First-principles data

| Crystal | Symmetry | System | Theory | Remark | Result |
|---|---|---|---|---|---|
| InGaAl4P2As4 | Cm | +3% biaxial strain in the (100) plane, other dimensions held | GGA-PBEsol | - | computed direct band gap 1.006 eV |
| Cu2 Hg1 S2 Se1 Sn1 Te1 | Cm | - | PET-MAD-S 1.6 (machine-learned potential) | - | enthalpy of formation -0.31 eV atom⁻¹ |
| Al1 P1 Si1 | Cm | - | GGA-PBEsol | doubtful | static k value 11.9 |
| Au2 H1 P1 S4 | P1 | - | GGA-PBEsol | - | computed direct band gap 1.735 eV |
| Au1 Cu2 La1 | P4/mmm | - | r²SCAN | - | mean density of states in a window of roughly ±0.2 eV centred on E_F 0.542 states/eV per atom; Fermi velocity averaged over the Fermi surface 5.356 10⁵ m/s |
| Cu3 Ga1 Sr1 | I4mm | - | r²SCAN+D3(BJ) | - | enthalpy of formation -0.11 eV atom⁻¹ |
| Al4 As3 In1 N1 P1 | Cm | - | r²SCAN | - | atomic volume 20.5 Å³ per atom |
| LaTaO4 | I41/a | +3.6% biaxial strain in the (001) plane, other dimensions held | PET-OMat-S (machine-learned potential) | - | strain energy 30.10 meV atom⁻¹; average of the two in-plane principal stresses (tension taken as positive) 8.286 GPa |